Task: estimate the DFT-LDA result for ordered Ga0.4Al0.6P0.6As0.4 [Imm2] (remark: doubtful: it includes the strain energy of another functional's geometry).
Answer: formation enthalpy -0.46 eV atom⁻¹

Q: What does GW (G0W0 from HSE06) give for PdPbF6 [R-3] (+2% (0001) biaxial strain, out-of-plane dimension fixed)?
A: The theoretical smallest valence-to-conduction band gap at the same k-point is 5.622 eV.

Q: What does DFT-LDA give for BaPbSe2 [P4/mmm]?
A: The softest optical mode frequency at q = 0 (negative if unstable) is -57.19 cm-1.

Q: What does DFT (PBEsol) give for ordered In0.4Al0.6P0.8Sb0.2 [R3m]?
A: The bulk modulus K is 70 GPa.

Task: estimate the r2SCAN0 result for CaAg2SnTe4 [I-42m].
Answer: theoretical smallest valence-to-conduction band gap at the same k-point 2.162 eV

Task: estimate the DFT (PBEsol) result for ordered Ga0.75Al0.25As0.25Sb0.75 [Pmm2] (biaxially strained by -1.2% in the (100) plane).
Answer: atomic volume 26.6 Å³/atom

Q: What does PET-MAD-S 1.6 (machine-learned potential) give for ZrNbAl3Ga [R3m]?
A: The atomic volume is 16.3 Å³/atom.

Q: What does PBEsol+U give for Zn2PBr [I-42d] (-1% uniaxial strain along [001])?
A: The theoretical smallest valence-to-conduction band gap at the same k-point is 1.883 eV.

Q: What does HSE06+D3(BJ) give for Sb2S2Te [Cm]?
A: The theoretical E_gap is 0.87 eV.

Q: What does r2SCAN meta-GGA give for FePt2Hg [P4/mmm]?
A: The atomic volume is 15.9 Å³/atom.

Experimentally, ZnS (4H, P63mc) at ambient pressure has a band gap of 3.85 eV.
Q: What does HSE06 hybrid DFT give for 4H-ZnS (under 5 GPa pressure)?
A: The theoretical E_gap is 3.57 eV.

Q: What does r2SCAN meta-GGA give for Li5NBr2 [Immm]?
A: The softest optical mode frequency at q = 0 (negative if unstable) is 81.92 cm-1.